{"compound": "GdCoSb", "space_group": "Pnma", "method": "PBE+U", "largest spin moment on one atom [μB]": 6.960}
{"compound": "Au3In2Sb", "space_group": "No. 12", "method": "PET-OMAD-S (machine-learned potential)", "formation energy [eV/atom]": -0.04}
{"compound": "NaLaZr2O6", "space_group": "No. 8", "method": "r2SCAN", "remark": "doubtful: it includes the strain energy of another functional's geometry", "formation energy [eV/atom]": -3.48}
{"compound": "Mg2Ni3P", "space_group": "No. 166", "system": "+1% strain applied along the [0001] axis", "method": "PBEsol", "density of states within about 0.2 eV of the Fermi level [states/eV per atom]": 0.500, "energy relative to the unstrained cell [meV/atom]": 0.936, "uniaxial stress, positive in tension [GPa]": 2.474}
{"compound": "B20 MnSi", "system": "+1.6% strain along [111], no Poisson relaxation", "method": "LDA", "mean distance to the nearest neighbour [Å]": 2.254, "shortest distance from Mn to its first shell of neighbours [Å]": 2.248, "longest distance from Mn to its first shell of neighbours [Å]": 2.760}
{"compound": "dhcp Al", "system": "under biaxial strain of +3% in the (0001) plane", "method": "PW91", "density of states within about 0.2 eV of the Fermi level [states/eV per atom]": 0.423, "mean Fermi velocity [10⁵ m/s]": 12.68}
{"compound": "NiAs-type NiBi", "space_group": "P63/mmc", "system": "-1.6% biaxial strain in the (11-20) plane", "method": "LDA", "theoretical band gap [eV]": 0.00, "measured": "unstrained NiBi (B8_1, P63/mmc): band gap 0 eV (a metal, no gap)"}
{"compound": "BeCd2ZnSe4", "space_group": "No. 25", "method": "LDA", "electron effective mass [m_e]": 0.10}
{"compound": "ordered BiTe0.5Se0.5", "space_group": "No. 156", "method": "PBE+D3(BJ)", "volume [Å³/atom]": 31.2}
{"compound": "ordered CdS0.25Se0.5Te0.25", "space_group": "No. 8", "system": "-2% strain applied along the [010] axis", "method": "AM05", "hole mass (harmonic mean over directions) [m_e]": 0.160}
{"compound": "SnGeSi14", "space_group": "P-42m", "method": "PBEsol", "remark": "doubtful: the gap is so narrow that the bands may be inverted", "hole mass (harmonic mean over directions) [m_e]": 0.229}
{"compound": "HfGeSi2O8", "space_group": "No. 156", "method": "PBEsol", "hole mass (harmonic mean over directions) [m_e]": 2.000}
{"compound": "LaLuO3", "space_group": "No. 156", "method": "SevenNet-0 (machine-learned potential)", "remark": "without LO-TO splitting", "highest zone-center phonon [cm-1]": 515}
{"compound": "LaAu", "space_group": "Cmcm", "system": "+0.5% biaxial strain in the (001) plane", "method": "PET-OMat-S (machine-learned potential)", "remark": "without LO-TO splitting", "highest zone-center phonon [cm-1]": 109}
{"compound": "InGa2As3", "space_group": "I-4m2", "system": "+1.2% biaxial strain in the (001) plane", "method": "PBE+D3(BJ)", "energy relative to the unstrained cell [meV/atom]": 2.100, "mean in-plane stress, positive in tension [GPa]": 1.054}
{"compound": "Mg6S2Se3Te", "space_group": "No. 156", "method": "PBEsol", "static dielectric constant": 7.4}